{"formula": "ZrSiO4 in non-crystalline form", "case": "reaction Zr-O + NH3 → Zr-NH2 + H-O of one molecule with one Zr-O bond, bare site, one typical 1.99 Å bond, target Zr with 6 O neighbors, leaving O with 3 Zr neighbors, angles to the bond 107° and 119°", "xc": "r2SCAN+rVV10", "remark": "a learned potential made the glass", "attacked-Zr Bader charge [e]": 2.68, "partial charge (Bader) on the leaving O [e]": -1.30}